First-principles data

CdSb (Pbca) by HSE06+D3 => B0 54 GPa
cubic CsPbCl3 by LDA => B0 30 GPa; vs lab value: bulk modulus 20.5 GPa (cubic perovskite, 323 K, adiabatic, from single-crystal constants, pulse ultrasonic elastic constants)
baddeleyite (ZrO2) by r2SCANh => B0 194 GPa; vs lab value: bulk modulus 210 GPa (ZrO2 type, 7-coordinated)
NaMgF3 (Pnma) by PBE0 => B0 74 GPa; vs lab value: bulk modulus 75.7 GPa (orthorhombic perovskite, single crystal, 298 K, adiabatic)